DFT results

[r2SCAN+rVV10] amorphous TiO2 with 4.1 OH per nm², MoO2Cl2 adsorbed on a full inhibitor layer of ethanol (bound by EtOH + OH* → C2H5O* + H2O; 4.1 per nm²), 1.46 nm² cell (remark: one patch of a glass that a learned potential made): shortest distance from the molecule's O to the surface's Ti = 2.08 Å, shortest distance from the molecule's Mo to an inhibitor's O = 2.06 Å, height of the precursor's Mo above the undisturbed layer's top heavy atom = -0.5 Å, net Bader charge of the adsorbed molecule = -0.16 e
[r2SCAN+rVV10] bare TiN(100), MoO2Cl2 adsorbed on a full inhibitor layer of diethyl sulfide (bound by Et2S → C2H5S* + C2H5*; 2.2 per nm²), 1.78 nm² cell: shortest distance from the molecule's O to the surface's Ti = 1.84 Å, shortest distance from the molecule's Mo to an inhibitor's S = 2.49 Å, height of the precursor's Mo above the undisturbed layer's top heavy atom = -1.2 Å, net Bader charge of the adsorbed molecule = -0.97 e
[r2SCAN+rVV10] bare C54 TiSi2(001) surface, tricarbonyl(trimethylenemethane)ruthenium adsorbed on a full inhibitor layer of bis(dimethylamino)dimethylsilane (bound by SiMe2(NMe2)2 → SiC4H12N* + C2H6N*; 1.3 per nm²), A = 1.57 nm² per cell (remark: the slab has a lower form): shortest distance from the molecule's O to the surface's Ti = 2.07 Å, shortest distance from the molecule's C to the surface's Ti = 2.17 Å, height of the precursor's Ru above the undisturbed layer's top heavy atom = 0.1 Å